We ran r2SCAN+D3(BJ) on Ga3InS4 [Cm, monoclinic] (remark: doubtful: it includes the strain energy of another functional's geometry) and found that its energy of mixing from GaS and InS in the P63/mmc structure is 21.29 meV/atom.